DFT results

According to PBEsol, a (010)-oriented surface of Hf₂ZrIrAu₂Al₃ in Amm2 (5.8 Å film) has an electron work function of 3.70 eV.
According to SevenNet-l3i5 (machine-learned potential), a neutral Ta vacancy (next to 8 Rh and 4 Ta) in Ta₃IrRh₂ in P4/mmm (24-atom cell, from the pure elements) has an E_form of 1.36 eV.